Computed values

When the (010) Rb2AgNbS4 surface [Fddd] (terminated by 2 S, with Rb2AgNb beneath, from the bulk band edges) is calculated with HSE06, the EA is 2.89 eV.
When S migration by the vacancy mechanism in GaP [F-43m] (zinc-blende, on P's site, paired with a vacancy of P, charge -2) is calculated with HSE06, the E_mig for 3D diffusion is 3.01 eV.
We ran r²SCAN on the (100) surface of CoPd3 [P4/mmm] (ending in half a plane of CoPd over 2 Pd) and found that its directionally averaged tensile surface stress is 1.4 N/m.
When Ni in dilute solid solution in α-CoSn3 is calculated with r²SCAN (remark: it replaces Co; with a chemical potential of 0.0 eV for the replaced atom), the solution energy E_sol (elemental solute reference) is -0.41 eV.
When the (100) Y2RhGa3 surface [Cm] (Y-terminated, with Ga beneath) is calculated with r²SCAN, the vacuum work function is 3.18 eV.
We ran r2SCAN+rVV10 with HSE06 band edges on Cl on S's site in AlPS4 [P-42c] and found that its emission linewidth at 300 K for hole capture by the -1 charge state is 0.49 eV.
When In on Sn's site in HfSnS3 [Pnma] is calculated with HSE06, the E(0/+) - E_VBM is 0.61 eV, the donor ionization energy (0/+) is 1.06 eV, the acceptor ionization energy (-/0) is 0.76 eV and the E_CBM - E(-/0) is 0.91 eV.
When the V_O–Si_Hf center in m-hafnium(IV) oxide is calculated with PBE0 (remark: some electrons of Si_Hf(-2) may be the host's own), the binding energy of the complex ((Si_Hf-V_O)′′ formed from Si_Hf′′ + V_O×, positive = bound) is 0.78 eV.